Simulation summary

According to DFT-PBE, Mn2AuGa (space group P4/mmm, no. 123) has a net spin moment of 0.00 μ_B/atom.
At the DFT-r2SCAN level, AgFeZrO4 (space group Pnma, no. 62) shows a net spin moment of 0.00 μ_B/atom.
At the DFT-r2SCAN level, Rb4KFe3O6 (space group I-42d, no. 122) shows a net spin moment of 0.21 μ_B/atom.
At the DFT-HSE06 level, NiAs-type chromium monotelluride (space group P63/mmc, no. 194) shows a net spin moment of 2.00 μ_B/atom. When it is measured, the saturation moment per atom is 1.2 μB.
According to DFT-PBEsol, IrMn (space group C2/m, no. 12) has a net spin moment of 0.00 μ_B/atom.
According to DFT (LDA), MnCoPd2 (space group Pmmm) has a net spin moment of 0.00 μ_B/atom.
At the DFT-PBEsol level, Cs2CoSiO4 (space group Cmc21, no. 36) (magnetic ordering: ferromagnetic) shows a net spin moment of 0.38 μ_B/atom.
At the DFT-r2SCAN level, VAsBr (space group Cmmm, no. 65) (external pressure of 4 GPa) shows a net spin moment of 0.08 μ_B/atom.
According to DFT-r2SCAN, Ag4VMn3O8 (space group P2/m) has a net spin moment of 0.88 μ_B/atom.
At the PBE+U level, Na5V2O6 (space group P-31m, no. 162) shows a net spin moment of 0.23 μ_B/atom.
According to rSCAN, AgCrO2 (silver chromite) (space group C2/m, no. 12) (in the unit cell of NaCrO2) has a net spin moment of 0.00 μ_B/atom.
According to DFT-PBE, FeCrO3 (space group R32, no. 155) has a net spin moment of 0.00 μ_B/atom.